Simulation summary

crystal & symmetry & case & theory & mean distance from In to its 12 nearest neighbours [Å] \\
\hline
Cu$_{6}$TiIn & #25 & 1 + 1 superlattice & r2SCAN & 2.688 \\